First-principles data

Q: What does RPBE give for substitutional zinc (Zn_{Co}) in hcp cobalt (P6₃/mmc, #194)?
A: The local moment of the impurity atom is -0.1 Bohr magnetons and the difference in total spin moment between the defective and perfect supercells, M(defect) − M(perfect) is -2.4 Bohr magnetons.